Compound; Case; Theory; Remark; Forward E_b with the local minimum just ahead of the TS on the path as initial state [eV]; Reverse barrier from the local minimum just after the transition state [eV]
the reaction Ru(cyclo[CCHCHCHCH])* → Ru* + cyclo[CCHCHCHCH]* on Ru(0001); -; non-spin-polarized r²SCAN+rVV10//rev-vdW-DF2 in VASP; "the same calculation in rev-vdW-DF2 missed its lab check; these minima needn't be the lowest"; 0.896; 0.206
bond scission of adsorbed BHBr that gives BH* and Br* on molybdenum (110); -; non-spin-polarized r²SCAN+rVV10//rev-vdW-DF2 in VASP; "the same calculation in rev-vdW-DF2 missed its lab check; these minima needn't be the lowest"; 0.069; 0.547
AlCl4(ads) → AlCl3(ads) + Cl(ads) on RhAl(110); -; non-spin-polarized r²SCAN+rVV10//rev-vdW-DF2; "the same calculation in rev-vdW-DF2 missed its lab check; these minima needn't be the lowest"; 0.545; 0.740
bond scission of adsorbed HCHO that gives HCO* and H* on iridium (111); -; non-spin-polarized r²SCAN+rVV10//rev-vdW-DF2; "the same calculation in rev-vdW-DF2 missed its lab check; these minima needn't be the lowest"; 0.080; 0.660
reaction CH3CH* → CH2CH* + H* on δ-Ni2Si(100); -; non-spin-polarized r²SCAN+rVV10//rev-vdW-DF2 in VASP; "the same calculation in rev-vdW-DF2 missed its lab check; these minima needn't be the lowest"; 0.239; 0.465
reaction CH2* → CH* + H* on ε-TaN(10-11); -; non-spin-polarized r²SCAN+rVV10//rev-vdW-DF2; "the same calculation in rev-vdW-DF2 missed its lab check; these minima needn't be the lowest"; 0.374; 0.378
bond scission of adsorbed BCl3 that gives BCl2* and Cl* on copper (111); -; non-spin-polarized r²SCAN+rVV10//rev-vdW-DF2; "the same calculation in rev-vdW-DF2 missed its lab check; these minima needn't be the lowest"; 0.176; 0.439
reaction MoCl* + H* → Mo* + HCl* on hexagonal MoSi2(10-11); -; non-spin-polarized r²SCAN+rVV10//rev-vdW-DF2; "the same calculation in rev-vdW-DF2 missed its lab check; these minima needn't be the lowest"; 2.292; 0.012
CH3CCHCCH3(ads) → CH3CCHCCH2(ads) + H(ads) on NiAl(110); -; non-spin-polarized r²SCAN+rVV10//rev-vdW-DF2 in VASP; "the same calculation in rev-vdW-DF2 missed its lab check; these minima needn't be the lowest"; 0.446; 0.416
reaction CCHCHCCHC* → CCHCHC* + CHC* on C49-TiSi2(021); -; non-spin-polarized r²SCAN+rVV10//rev-vdW-DF2; "the same calculation in rev-vdW-DF2 missed its lab check; these minima needn't be the lowest"; 1.149; 0.120
reaction NH3* + F* → NH2* + HF* on β-Mo2N(001); -; non-spin-polarized r²SCAN+rVV10//rev-vdW-DF2; "the same calculation in rev-vdW-DF2 missed its lab check; these minima needn't be the lowest"; 1.495; 0.047
the reaction C2H2* → 2 CH* on TaSi2(10-12); -; non-spin-polarized r²SCAN+rVV10//rev-vdW-DF2 in VASP; "the same calculation in rev-vdW-DF2 missed its lab check; these minima needn't be the lowest"; 0.716; 1.137
the reaction CHNC* → CH* + CN* on Rh(111); -; non-spin-polarized r²SCAN+rVV10//rev-vdW-DF2 in VASP; "the same calculation in rev-vdW-DF2 missed its lab check; these minima needn't be the lowest"; 0.583; 1.375
the reaction AlH2I* → AlH2* + I* on Al3Ti(110); -; non-spin-polarized r²SCAN+rVV10//rev-vdW-DF2; "the same calculation in rev-vdW-DF2 missed its lab check; these minima needn't be the lowest"; 0.096; 0.051
SiH2F(ads) → SiH2(ads) + F(ads) on NiSi(111); -; non-spin-polarized r²SCAN+rVV10//rev-vdW-DF2 in VASP; "the same calculation in rev-vdW-DF2 missed its lab check; these minima needn't be the lowest"; 0.206; 0.938
dissociation of adsorbed SiFCH3 to adsorbed CH3 and SiF on PtSi(011); -; non-spin-polarized r²SCAN+rVV10//rev-vdW-DF2; "the same calculation in rev-vdW-DF2 missed its lab check; these minima needn't be the lowest"; 1.111; 1.653
the reaction Al(Me-amd)(CH3)* → Al(Me-amd)* + CH3* on θ-CuAl2(001); Me-amd: N,N'-dimethylacetamidinate; non-spin-polarized r²SCAN+rVV10//rev-vdW-DF2; "the same calculation in rev-vdW-DF2 missed its lab check; these minima needn't be the lowest"; 0.513; 0.068
reaction cyclo[CCHCHCHCH]* → cyclo[CCCHCHCH]* + H* on Al3Sc(111); -; non-spin-polarized r²SCAN+rVV10//rev-vdW-DF2 in VASP; "the same calculation in rev-vdW-DF2 missed its lab check; these minima needn't be the lowest"; 1.303; 1.322
the reaction cyclo[CCCHCHCH]* → cyclo[CCCCHCH]* + H* on RuAl(100); -; non-spin-polarized r²SCAN+rVV10//rev-vdW-DF2; "the same calculation in rev-vdW-DF2 missed its lab check; these minima needn't be the lowest"; 1.474; 0.519
the reaction Ti(Cp)* → Ti(cyclo[CCHCHCHCH])* + H* on γ-TiAl(110); -; non-spin-polarized r²SCAN+rVV10//rev-vdW-DF2; "the same calculation in rev-vdW-DF2 missed its lab check; these minima needn't be the lowest"; 1.765; 0.678